## MoP (molybdenum monophosphide) (space group No. 187), free-standing 0.65 nm thick (11-20) film, slab of 4 atomic layers, ordered O adlayer (5.6 atoms/nm²) on the top surface, 300 K, transport along [1-100]
r2SCAN meta-GGA results
remark: not checked against measurements; a lower magnetic state may have been missed; magnetic here, unlike the bulk, perhaps spuriously; functionals differ widely on its moments; very sensitive to the Fermi level; another spin state competes
ballistic Landauer conductance per unit width at μ − EF = -0.2 eV: 2.26 G₀/nm
ballistic Landauer conductance per unit width at μ − EF = -0.1 eV: 1.11 G₀/nm
ballistic Landauer conductance per unit width at μ − EF = +0.1 eV: 2.29 G₀/nm
ballistic Landauer conductance per unit width at μ − EF = +0.2 eV: 2.91 G₀/nm

## Re (rhenium) (space group No. 194), free-standing 4.02 nm thick (0001) film, 18-atomic-layer film with current flowing along [1-100] at 300 K
PBEsol on rescaled r²SCAN geometries results
remark: not checked against measurements; a lower magnetic state may have been missed
ballistic Landauer conductance per unit width at μ − EF = -0.2 eV: 64.1 G₀/nm
ballistic Landauer conductance per unit width at μ − EF = -0.1 eV: 58.6 G₀/nm
ballistic Landauer conductance per unit width at μ − EF = +0.1 eV: 52.7 G₀/nm
ballistic Landauer conductance per unit width at μ − EF = +0.2 eV: 53.5 G₀/nm

## NbSi2 (niobium disilicide) (space group No. 180), free-standing 1.62 nm thick (10-10) film, 23-layer slab, Si-terminated on both sides, outermost Si–Si interlayer spacing 0.66 Å before relaxation, transport along [1-210] at 300 K
PBEsol + non-self-consistent spin-orbit coupling on rescaled r²SCAN geometries results
remark: not checked against measurements
ballistic Landauer conductance per unit width at μ − EF = -0.2 eV: 5.18 G₀/nm
ballistic Landauer conductance per unit width at μ − EF = -0.1 eV: 4.57 G₀/nm
ballistic Landauer conductance per unit width at μ − EF = +0.1 eV: 3.78 G₀/nm
ballistic Landauer conductance per unit width at μ − EF = +0.2 eV: 4.51 G₀/nm

## TaN (tantalum(III) nitride) (space group No. 225), free-standing 2.2 nm thick (100) film, 10-atomic-layer film with current flowing along [001] at 300 K
PBEsol on rescaled r²SCAN geometries results
remark: not checked against measurements
ballistic Landauer conductance per unit width at μ − EF = -0.2 eV: 27.5 G₀/nm
ballistic Landauer conductance per unit width at μ − EF = -0.1 eV: 27.7 G₀/nm
ballistic Landauer conductance per unit width at μ − EF = +0.1 eV: 26.3 G₀/nm
ballistic Landauer conductance per unit width at μ − EF = +0.2 eV: 26.4 G₀/nm

## Al3Zr (space group I4/mmm), free-standing 1.27 nm thick (110) film, D023 structure, 9 atomic layers, both faces Al-terminated, 300 K, current along [1-1-1]
PBEsol on rescaled r²SCAN geometries results
remark: not checked against measurements
ballistic Landauer conductance per unit width at μ − EF = -0.2 eV: 5.13 G₀/nm
ballistic Landauer conductance per unit width at μ − EF = -0.1 eV: 5.15 G₀/nm
ballistic Landauer conductance per unit width at μ − EF = +0.1 eV: 4.99 G₀/nm
ballistic Landauer conductance per unit width at μ − EF = +0.2 eV: 5.18 G₀/nm

## PtAl intermetallic (space group No. 198), free-standing 0.73 nm thick (100) film, ordered adsorption of 4.2 H atoms per nm² on the upper surface of a film 6 atomic layers thick, both surfaces ending in Al/Pt and cut 0.92 Å above the next Al/Pt layer, current flow at 300 K along the in-plane <100> direction that conducts better
RPBE on rescaled r²SCAN geometries results
remark: not checked against measurements
ballistic conductance normalised to width: 3.63 G₀/nm
Sharvin conductance per unit area: 0.379 ×10¹⁵ S/m²
ratio of ballistic conductance per cross-sectional area to that of the bulk: 1.63
(σ/τ)/(σ/τ)_bulk at equal constant τ: 1.52
ballistic conductance normalised by that of the bare film for the same transport direction: 0.791

## HfSi2 (hafnium disilicide) (space group No. 63), free-standing 1.7 nm thick (010) film, 11 atomic layers thick, terminated on each side by Si 2.10 Å above the next Hf plane before relaxation, current in the [001] direction at 300 K
PBEsol on rescaled r²SCAN geometries results
remark: not checked against measurements
ballistic conductance normalised to width: 12.0 G₀/nm
Sharvin conductance per unit area: 0.547 ×10¹⁵ S/m²
ratio of ballistic conductance per cross-sectional area to that of the bulk: 1.30
(σ/τ)/(σ/τ)_bulk at equal constant τ: 1.14

## Ru (elemental ruthenium) (space group No. 194), free-standing 1.17 nm thick (10-10) film, atomic layers: 10, termination: Ru on both faces, cut 0.78 Å above the adjacent layer, top-face adsorbate: ordered Cl, 8.7 at./nm², temperature: 300 K, transport direction: [0001]
r2SCAN meta-GGA results
remark: not checked against measurements; magnetic here, unlike the bulk, perhaps spuriously; functionals differ widely on its moments; the adsorbed atoms are so close that they probably repel and overlap
ballistic conductance normalised to width: 13.1 G₀/nm
Sharvin conductance per unit area: 0.868 ×10¹⁵ S/m²
ratio of ballistic conductance per cross-sectional area to that of the bulk: 0.517
(σ/τ)/(σ/τ)_bulk at equal constant τ: 0.281
relative contribution of the majority spin channel to the total ballistic conductance: 52 %
ballistic conductance normalised by that of the bare film for the same transport direction: 0.809

## TiSi2 (titanium disilicide) (space group No. 70), free-standing 0.62 nm thick (010) film, a < b < c, 9 atomic layers thick, both surfaces Si-terminated and cut 0.72 Å above the next Ti layer, ordered H adlayer of 4.9 atoms/nm² on the top surface, transport along [100] at 300 K
RPBE on rescaled r²SCAN geometries results
remark: not checked against measurements
ballistic Landauer conductance per unit width at μ − EF = -0.2 eV: 2.88 G₀/nm
ballistic Landauer conductance per unit width at μ − EF = -0.1 eV: 2.45 G₀/nm
ballistic Landauer conductance per unit width at μ − EF = +0.1 eV: 2.98 G₀/nm
ballistic Landauer conductance per unit width at μ − EF = +0.2 eV: 4.73 G₀/nm

## Ag (metallic silver) (space group No. 225), free-standing 0.71 nm thick (111) film, slab of 3 atomic layers, ordered Cl adlayer (6.9 atoms/nm²) on the top surface, 300 K, transport along [10-1]
r2SCAN meta-GGA results
remark: not checked against measurements; the adsorbed atoms are so close that they probably repel and overlap
ballistic Landauer conductance per unit width at μ − EF = -0.2 eV: 6.06 G₀/nm
ballistic Landauer conductance per unit width at μ − EF = -0.1 eV: 6.11 G₀/nm
ballistic Landauer conductance per unit width at μ − EF = +0.1 eV: 5.40 G₀/nm
ballistic Landauer conductance per unit width at μ − EF = +0.2 eV: 5.49 G₀/nm

## Pt2Si (diplatinum silicide) (space group No. 139), free-standing 1.43 nm thick (112) film, 7-atomic-layer film with current flowing along [1-10] at 300 K
r2SCAN meta-GGA results
remark: not checked against measurements
ballistic Landauer conductance per unit width at μ − EF = -0.2 eV: 7.18 G₀/nm
ballistic Landauer conductance per unit width at μ − EF = -0.1 eV: 7.44 G₀/nm
ballistic Landauer conductance per unit width at μ − EF = +0.1 eV: 7.25 G₀/nm
ballistic Landauer conductance per unit width at μ − EF = +0.2 eV: 6.98 G₀/nm

## TaP (tantalum monophosphide) (space group No. 109), free-standing 1.14 nm thick (001) film, asymmetric slab of 8 atomic layers, ordered Cl adlayer (9 atoms/nm²) on the Ta-terminated top surface, 300 K, transport along the lower-conductivity in-plane <100> direction
r2SCAN meta-GGA results
remark: not checked against measurements
ballistic conductance normalised to width: 3.33 G₀/nm
Sharvin conductance per unit area: 0.227 ×10¹⁵ S/m²
ratio of ballistic conductance per cross-sectional area to that of the bulk: 4.44
(σ/τ)/(σ/τ)_bulk at equal constant τ: 2.77

## Pt2Al3 intermetallic (space group No. 164), free-standing 1.17 nm thick (10-10) film, conduction along [1-210] at 300 K, 10 layers of atoms, each face ending in aluminum
RPBE on rescaled r²SCAN geometries results
remark: not checked against measurements
ballistic conductance normalised to width: 5.20 G₀/nm
Sharvin conductance per unit area: 0.341 ×10¹⁵ S/m²
ratio of ballistic conductance per cross-sectional area to that of the bulk: 0.720
(σ/τ)/(σ/τ)_bulk at equal constant τ: 0.720

## Au (gold) (space group No. 225), free-standing 1.19 nm thick (111) film, slab of 5 atomic layers, ordered O adlayer (6.8 atoms/nm²) on the top surface, 300 K, transport along [1-21]
PBEsol + non-self-consistent spin-orbit coupling on rescaled r²SCAN geometries results
remark: not checked against measurements; partly reconstructed from the ideal cut
ballistic Landauer conductance per unit width at μ − EF = -0.2 eV: 9.73 G₀/nm
ballistic Landauer conductance per unit width at μ − EF = -0.1 eV: 9.65 G₀/nm
ballistic Landauer conductance per unit width at μ − EF = +0.1 eV: 9.14 G₀/nm
ballistic Landauer conductance per unit width at μ − EF = +0.2 eV: 9.31 G₀/nm

## Nb3Al (triniobium aluminide) (space group No. 223), free-standing 1.24 nm thick (100) film, 9 atomic planes, Al/Nb termination top and bottom, 300 K, I ∥ less conductive in-plane <100> axis
r2SCAN meta-GGA results
remark: not checked against measurements; magnetic here, unlike the bulk, perhaps spuriously; functionals differ widely on its moments
ballistic Landauer conductance per unit width at μ − EF = -0.2 eV: 7.65 G₀/nm
ballistic Landauer conductance per unit width at μ − EF = -0.1 eV: 8.62 G₀/nm
ballistic Landauer conductance per unit width at μ − EF = +0.1 eV: 7.93 G₀/nm
ballistic Landauer conductance per unit width at μ − EF = +0.2 eV: 8.43 G₀/nm

## Al3Ir intermetallic (space group No. 194), free-standing 1.94 nm thick (10-10) film, conduction along [0001] at 300 K, 16 layers of atoms, each face ending in aluminum
r2SCAN meta-GGA results
remark: not checked against measurements; partly reconstructed from the ideal cut
ballistic Landauer conductance per unit width at μ − EF = -0.2 eV: 5.53 G₀/nm
ballistic Landauer conductance per unit width at μ − EF = -0.1 eV: 5.11 G₀/nm
ballistic Landauer conductance per unit width at μ − EF = +0.1 eV: 4.28 G₀/nm
ballistic Landauer conductance per unit width at μ − EF = +0.2 eV: 4.13 G₀/nm

## CuAl2 (copper dialuminide) (space group No. 140), free-standing 3.11 nm thick (110) film, atomic layers: 29, termination: Al on both faces, as-cut spacing to next Al layer: 1.35 Å, adsorbate: ordered O on top face, coverage: 4.9 atoms/nm², temperature: 300 K, transport direction: [001]
PBEsol on rescaled r²SCAN geometries results
remark: not checked against measurements
ballistic Landauer conductance per unit width at μ − EF = -0.2 eV: 27.3 G₀/nm
ballistic Landauer conductance per unit width at μ − EF = -0.1 eV: 28.8 G₀/nm
ballistic Landauer conductance per unit width at μ − EF = +0.1 eV: 26.7 G₀/nm
ballistic Landauer conductance per unit width at μ − EF = +0.2 eV: 26.7 G₀/nm

## Al2Sc intermetallic (space group No. 227), free-standing 0.62 nm thick (110) film, conduction along [1-10] at 300 K, 5 layers of atoms, each face ending in aluminum
r2SCAN meta-GGA results
remark: not checked against measurements; magnetic here, unlike the bulk, perhaps spuriously; functionals differ widely on its moments
ballistic conductance normalised to width: 4.55 G₀/nm
Sharvin conductance per unit area: 0.565 ×10¹⁵ S/m²
ratio of ballistic conductance per cross-sectional area to that of the bulk: 1.04
(σ/τ)/(σ/τ)_bulk at equal constant τ: 0.972
relative contribution of the majority spin channel to the total ballistic conductance: 42 %

## Os (osmium) (space group No. 194), free-standing 0.65 nm thick (0001) film, slab of 3 atomic layers, ordered N adlayer (7.7 atoms/nm²) on the top surface, 300 K, transport along [1-100]
PBEsol on rescaled r²SCAN geometries results
remark: not checked against measurements
ballistic Landauer conductance per unit width at μ − EF = -0.2 eV: 9.43 G₀/nm
ballistic Landauer conductance per unit width at μ − EF = -0.1 eV: 10.6 G₀/nm
ballistic Landauer conductance per unit width at μ − EF = +0.1 eV: 10.5 G₀/nm
ballistic Landauer conductance per unit width at μ − EF = +0.2 eV: 9.86 G₀/nm

## PtAl2 (space group Fm-3m), free-standing 1.25 nm thick (110) film, 6 atomic layers, 300 K, current along [1-10]
PBEsol on rescaled r²SCAN geometries results
remark: not checked against measurements
ballistic Landauer conductance per unit width at μ − EF = -0.2 eV: 10.1 G₀/nm
ballistic Landauer conductance per unit width at μ − EF = -0.1 eV: 10.1 G₀/nm
ballistic Landauer conductance per unit width at μ − EF = +0.1 eV: 10.5 G₀/nm
ballistic Landauer conductance per unit width at μ − EF = +0.2 eV: 10.9 G₀/nm

## NiSi (space group Pnma), free-standing 1.11 nm thick (001) film, 16 atomic layers, both faces Si-terminated and cut 0.59 Å above the next Ni layer, with 5.9 Cl atoms/nm² adsorbed in an ordered layer on the top face, 300 K, current along [100]
r2SCAN meta-GGA results
remark: not checked against measurements
ballistic Landauer conductance per unit width at μ − EF = -0.2 eV: 5.50 G₀/nm
ballistic Landauer conductance per unit width at μ − EF = -0.1 eV: 5.93 G₀/nm
ballistic Landauer conductance per unit width at μ − EF = +0.1 eV: 6.77 G₀/nm
ballistic Landauer conductance per unit width at μ − EF = +0.2 eV: 7.02 G₀/nm

## ZrSi2 (zirconium disilicide) (space group No. 63), free-standing 4.71 nm thick (010) film, 31 atomic layers thick, terminated on each side by Si 2.14 Å above the next Zr plane before relaxation, current in the [100] direction at 300 K
PBEsol + non-self-consistent spin-orbit coupling on rescaled r²SCAN geometries results
remark: not checked against measurements
ballistic Landauer conductance per unit width at μ − EF = -0.2 eV: 19.1 G₀/nm
ballistic Landauer conductance per unit width at μ − EF = -0.1 eV: 18.9 G₀/nm
ballistic Landauer conductance per unit width at μ − EF = +0.1 eV: 20.6 G₀/nm
ballistic Landauer conductance per unit width at μ − EF = +0.2 eV: 23.8 G₀/nm

## Ni (nickel) (space group No. 225), free-standing 1.1 nm thick (110) film, 9-atomic-layer film with current flowing along [001] at 300 K
r²SCAN on rescaled PBEsol geometries results
remark: not checked against measurements
ballistic Landauer conductance per unit width at μ − EF = -0.2 eV: 17.8 G₀/nm
ballistic Landauer conductance per unit width at μ − EF = -0.1 eV: 19.3 G₀/nm
ballistic Landauer conductance per unit width at μ − EF = +0.1 eV: 18.3 G₀/nm
ballistic Landauer conductance per unit width at μ − EF = +0.2 eV: 17.8 G₀/nm

## Pd2Al3 intermetallic (space group No. 164), free-standing 0.42 nm thick (11-20) film, 2-atomic-layer film with current flowing along [0001] at 300 K
PBEsol on rescaled r²SCAN geometries results
remark: not checked against measurements
ballistic conductance normalised to width: 5.79 G₀/nm
Sharvin conductance per unit area: 1.07 ×10¹⁵ S/m²
ratio of ballistic conductance per cross-sectional area to that of the bulk: 2.31
(σ/τ)/(σ/τ)_bulk at equal constant τ: 1.54

## OsAl intermetallic (space group No. 221), free-standing 1.05 nm thick (100) film, conduction along [010] at 300 K, 7 layers of atoms, each face ending in aluminum
r2SCAN meta-GGA results
remark: not checked against measurements
ballistic Landauer conductance per unit width at μ − EF = -0.2 eV: 13.6 G₀/nm
ballistic Landauer conductance per unit width at μ − EF = -0.1 eV: 13.6 G₀/nm
ballistic Landauer conductance per unit width at μ − EF = +0.1 eV: 10.4 G₀/nm
ballistic Landauer conductance per unit width at μ − EF = +0.2 eV: 8.13 G₀/nm

## ZrN (space group Fm-3m), free-standing 3.04 nm thick (111) film, 23 atomic layers, both faces Zr-terminated, 300 K, current along [1-21]
PBEsol + non-self-consistent spin-orbit coupling on rescaled r²SCAN geometries results
remark: not checked against measurements; functionals differ widely on its moments; run without spin, though it may be magnetic
ballistic Landauer conductance per unit width at μ − EF = -0.2 eV: 25.2 G₀/nm
ballistic Landauer conductance per unit width at μ − EF = -0.1 eV: 27.3 G₀/nm
ballistic Landauer conductance per unit width at μ − EF = +0.1 eV: 28.3 G₀/nm
ballistic Landauer conductance per unit width at μ − EF = +0.2 eV: 30.0 G₀/nm

## WC (tungsten monocarbide) (space group No. 187), free-standing 0.71 nm thick (0001) film, 5 atomic layers, W-terminated on both sides, ordered H adlayer of 6.8 atoms/nm² on the top surface, T = 300 K, transport along [11-20]
PBEsol on rescaled r²SCAN geometries results
remark: not checked against measurements
ballistic Landauer conductance per unit width at μ − EF = -0.2 eV: 5.87 G₀/nm
ballistic Landauer conductance per unit width at μ − EF = -0.1 eV: 6.35 G₀/nm
ballistic Landauer conductance per unit width at μ − EF = +0.1 eV: 6.58 G₀/nm
ballistic Landauer conductance per unit width at μ − EF = +0.2 eV: 6.31 G₀/nm

## AuAl2 (space group Fm-3m), free-standing 0.85 nm thick (110) film, 4 atomic layers, 300 K, current along [1-10]
PBEsol + non-self-consistent spin-orbit coupling on rescaled r²SCAN geometries results
remark: not checked against measurements
ballistic Landauer conductance per unit width at μ − EF = -0.2 eV: 7.55 G₀/nm
ballistic Landauer conductance per unit width at μ − EF = -0.1 eV: 6.92 G₀/nm
ballistic Landauer conductance per unit width at μ − EF = +0.1 eV: 7.42 G₀/nm
ballistic Landauer conductance per unit width at μ − EF = +0.2 eV: 7.58 G₀/nm

## OsSi (osmium monosilicide) (space group No. 221), free-standing 1.03 nm thick (100) film, conduction along [010] at 300 K, 7 layers of atoms, each face ending in silicon
PBEsol on rescaled r²SCAN geometries results
remark: not checked against measurements; functionals differ widely on its moments
ballistic Landauer conductance per unit width at μ − EF = -0.2 eV: 10.9 G₀/nm
ballistic Landauer conductance per unit width at μ − EF = -0.1 eV: 11.6 G₀/nm
ballistic Landauer conductance per unit width at μ − EF = +0.1 eV: 12.6 G₀/nm
ballistic Landauer conductance per unit width at μ − EF = +0.2 eV: 11.0 G₀/nm

## Al3Sc (scandium trialuminide) (space group No. 221), free-standing 3.07 nm thick (111) film, slab of 13 atomic layers, ordered O adlayer (3.5 atoms/nm²) on the top surface, 300 K, transport along [1-21]
RPBE on rescaled r²SCAN geometries results
remark: not checked against measurements
ballistic conductance normalised to width: 14.1 G₀/nm
Sharvin conductance per unit area: 0.351 ×10¹⁵ S/m²
ratio of ballistic conductance per cross-sectional area to that of the bulk: 0.632
(σ/τ)/(σ/τ)_bulk at equal constant τ: 0.428
ballistic conductance normalised by that of the bare film for the same transport direction: 0.962